{"compound": "TiBr4 adsorbed on bare Si(100), with buckled dimers (p(2×2))", "system": "coverage 0.85 per nm², intact", "method": "r2SCAN+rVV10", "remark": "partly dissociated, with a bond stretched by over 18%; the gap nearly closes, so it's sensitive to the cell and method; at best metastable, as a reacted form is lower in r2SCAN+rVV10", "shift in the local vacuum level above the surface upon adsorption [eV]": -0.17, "absolute value of the Hirshfeld magnetic moment on the adsorbate [Bohr magnetons]": 1.06}